RbKSeO₃ [P-3m1] by r²SCAN shifted to the HSE06 gap -> refractive index perpendicular to the c axis at 589 nm 1.70, refractive index at 589 nm for light polarized along c 1.60
MnAl₂TiO₆ [R3] by r²SCAN+U shifted to the HSE06 gap -> refractive index perpendicular to the c axis at 589 nm 2.13, refractive index at 589 nm for light polarized along c 2.07
RbCdClF2 [P4mm] by r²SCAN shifted to the HSE06 gap -> refractive index perpendicular to the c axis at 589 nm 1.55, refractive index at 589 nm for light polarized along c 1.61
Li₂TlBiCl₆ [R-3] by r²SCAN shifted to the HSE06 gap + spin-orbit coupling -> refractive index perpendicular to the c axis at 589 nm 2.01, refractive index at 589 nm for light polarized along c 2.03
Li8NbO6 [P-1] by r²SCAN shifted to the HSE06 gap -> index of refraction at 589 nm along a principal axis tilted 54° from b 1.87, real part of the refractive index at 589 nm with the electric field 32° off the a axis 1.88, n at 589 nm along the indicatrix axis 44° from the crystallographic c axis 1.97
C8H9NO9Zn [P-1] by r²SCAN+rVV10 shifted to the HSE06 gap -> real part of the refractive index at 589 nm with the electric field 27° off the a axis 1.59, index of refraction at 589 nm along a principal axis tilted 33° from b 1.85, n at 589 nm along the indicatrix axis 35° from the crystallographic c axis 2.00
Cs3Y2ScS6 [C2/m] by r²SCAN+rVV10 shifted to the HSE06 gap -> RI (λ = 589 nm, ⊥ ab plane) 2.27, refractive index n along [100] at λ = 589 nm 2.34, refractive index nb at 589 nm 2.34
CsH₂PO₃ [P2₁/c] by r²SCAN shifted to the HSE06 gap -> refractive index nb at 589 nm 1.53, real part of the refractive index at 589 nm with the electric field 15° off the a axis 1.55, n at 589 nm along the indicatrix axis 30° from the crystallographic c axis 1.57